Calculated properties

At the r2SCAN meta-GGA level, near-interface Ge dangling bond (back bonds: 2 Ge, 1 O) in Al2O3 on Ge(001) (0.3 Å into the Ge from interface 2, the lower (001) face of Ge against Al2O3, total charge 0, reaction: Ge• + NH3 → Ge-NH2 + H) (remark: one path at one site in one model; the bonds that change differ from those named; the released atom ends up bonded, not free; not checked against measurements) shows a final-state energy relative to the isolated neutral dangling bond and gas-phase NH3 of 0.47 eV.